Simulation summary

At the ωB97M-V/SMD//B3LYP-D4 level, the SiO2 model cluster Si(OSiH3)(OH)2-OH at the second transition state of its silicon–oxygen bond scission by HF in aqueous medium (3 further explicit waters, etchant at 1 mol/L, associative path; at this point: H transfer) shows a Si-O Wiberg bond order (bond to the leaving group) of 0.74, an intrinsic atomic orbital charge on the central Si of 1.91 e and an intrinsic atomic orbital charge on the leaving O of -0.94 e. According to r2SCAN, a Ga atom (bonded to 4 O; to 5 O without the defect; 2.00 Å from the defect) at an O vacancy (charge +2; the missing O was bonded to 1 In and 2 Ga; nearest metals Ga at 1.9 Å, Ga at 2.0 Å, In at 2.4 Å, Ga at 3.3 Å and Ga at 3.5 Å) in low-density a-InGaZnO4 model with ρ = 4.75 g·cm⁻³ (remark: such values missed their lab check; a learned potential made the glass) has a quadrupole coupling C_Q of ⁷¹Ga of 20.3 MHz and a field-gradient asymmetry η of 0.14. At the LDA level, an 8-layer stack of MoS2 in AbA BcB CaC AbA BcB CaC AbA BcB stacking (sites lettered from the bottom, anions in capitals) (remark: not checked against measurements) shows a lattice constant (fixed at the lone layer's) of 3.120 Å, an electrostatic potential step (vacuum above minus below) of -582.8 mV and an out-of-plane 2D polarization (positive upward) of -5.160 pC/m. According to detailed balance with unit sticking on optB88-vdW//rev-vdW-DF2, the IrF4 adsorbate on Ir(111) (remark: the same calculation in rev-vdW-DF2 missed its lab check on binding energies) has a log10 of the desorption rate constant in s⁻¹ (200 °C) of -11.5, a log10 of the desorption rate constant in s⁻¹ (300 °C) of -6.6 and a log10 of the desorption rate constant in s⁻¹ (400 °C) of -3.2.